Computed values

Formula, Symmetry, Theory, Remark, Result
In2 P4 Sn1 Zn1, "I-42m, no. 121", r2SCAN, -, cell volume per atom 24 A^3/atom
As1 Hg1 O3, "P-31m, no. 162", r2SCAN+rVV10, -, cell volume per atom 16 A^3/atom
Ge3 La6 N2, "I4/mmm, no. 139", Boltzmann equation in r2SCAN, -, "relative coherence contribution to the lattice thermal conductivity at 300 K (BTE, r2SCAN) 14.74 %; mode-averaged phonon linewidth normalized by frequency at 300 K with the r2SCAN meta-GGA 4.5 %"
Au3 Bi4 La3, "I-43d, no. 220", "MPB, on r2SCAN with the gap of HSE06", the shortest wavelength that was tried, min. wavelength for anomalous dispersion (negative β2) in a waveguide 1826 nm